{"compound": "Mg6AuIn3", "space_group": "P4/mmm", "method": "DFT-r2SCAN", "formation energy per atom [eV/atom]": -0.2}
{"compound": "orthorhombic Sc₂LiO₃", "space_group": "Cmmm, orthorhombic", "method": "r2SCAN+rVV10", "formation energy per atom [eV/atom]": -3.3}
{"compound": "tetragonal Zr₂NiN₂", "space_group": "I4/mmm, tetragonal", "method": "DFT-r2SCAN", "formation energy per atom [eV/atom]": -1.6}
{"compound": "tetragonal Al₅CuZr₂", "space_group": "I4/mmm, tetragonal", "method": "DFT-r2SCAN", "formation energy per atom [eV/atom]": -0.5}
{"compound": "monoclinic CdHgO₂", "space_group": "C2/m, monoclinic", "method": "DFT-r2SCAN", "formation energy per atom [eV/atom]": -0.9}
{"compound": "rhombohedral RhTi₁₁B₂₄", "space_group": "R3̄m, rhombohedral", "method": "DFT-r2SCAN", "formation energy per atom [eV/atom]": -1.0}
{"compound": "rhombohedral Pd₂Y₃", "space_group": "R3̄, rhombohedral", "method": "DFT-r2SCAN", "formation energy per atom [eV/atom]": -0.7}
{"compound": "tetragonal FeMnCaGe₂", "space_group": "I4̄m2, tetragonal", "method": "DFT-r2SCAN", "formation energy per atom [eV/atom]": -0.4}
{"compound": "triclinic Ti₇HfPb₂₄O₄₀", "space_group": "P1, triclinic", "method": "r2SCANh", "formation energy per atom [eV/atom]": -1.9}
{"compound": "Sr3As4", "space_group": "Fdd2", "method": "r2SCAN+rVV10", "formation energy per atom [eV/atom]": -1.2}
{"compound": "orthorhombic ZrY₂N₃", "space_group": "Immm, orthorhombic", "method": "DFT-r2SCAN", "formation energy per atom [eV/atom]": -2.0}
{"compound": "cubic SnPb", "space_group": "F4̄3m, cubic", "method": "r2SCAN+rVV10", "formation energy per atom [eV/atom]": 0.2}